{"formula": "CaGa3LaOS6", "sg": "P2_1, #4", "xc": "r2SCAN meta-GGA", "remark": "signs depend on the cell's orientation", "e34 [C/m2]": -0.05, "e36 [C/m2]": 0.12}